Simulation summary

amorphous ternary oxide containing gallium and zinc in a mole ratio of 5 to 1, Ga atom (bonded to 5 O; 3.31 Å from the defect) at an O vacancy with one H 3.9 Å away (charge -1; as H on metal; the missing O was bonded to 2 Ga and 2 Zn; the metals nearest to the vacant site are Ga at 1.4 Å, Ga at 1.7 Å, Ga at 2.1 Å, Ga at 3.0 Å and Ga at 3.6 Å) / HSE06 on r²SCAN geometries (remark: such values missed their lab check; a learned potential made the glass; metals trap two of the electrons) / ⁷¹Ga C_Q: -32.2 MHz
amorphous ternary oxide containing indium and gallium in a mole ratio of 1 to 5, Ga atom (bonded to 5 O at 1.88 to 2.01 Å), quenched structure 5, no defects / r2SCAN meta-GGA (remark: such values missed their lab check; a learned potential made the glass) / ⁷¹Ga C_Q: 12.8 MHz / electric field gradient asymmetry parameter: 0.45